Simulation summary

[ωB97M-V/SMD//B3LYP-D4] the aqueous oxidation of the Si-Si bond of SiH2(OH)-SiH3 (a cluster model of silicon) by HO2⁻, 3 further explicit waters, etchant at 1 mol/L, multistep oxidation (remark: this method missed its lab check; the change with temperature is unreliable): Gibbs energy barrier at 80 °C (largest rise from the reactants or any minimum reached first) = 28.5 kJ/mol, log10 of the Eyring rate per bond in s⁻¹ (80 °C, 1 mol/L of etchant) = 8.7
[ωB97M-V/SMD//B3LYP-D4] hydrolytic Si-O cleavage of SiF3-OB(OH)2 (a cluster representing borosilicate glass) by aqueous acid (H3O⁺), 3 further explicit waters, etchant at 1 mol/L, associative path (remark: this method missed its lab check; the change with temperature is unreliable; a lower path may exist; probably too high, as the hydronium must stay beside the bond): Gibbs energy barrier at 80 °C (largest rise from the reactants or any minimum reached first) = 76.2 kJ/mol, log10 of the Eyring rate per bond in s⁻¹ (80 °C, 1 mol/L of etchant) = 1.6, Gibbs energy barrier at 160 °C (largest rise from the reactants or any minimum reached first) = 91.9 kJ/mol, log10 of the Eyring rate per bond in s⁻¹ (160 °C, 1 mol/L of etchant) = 1.9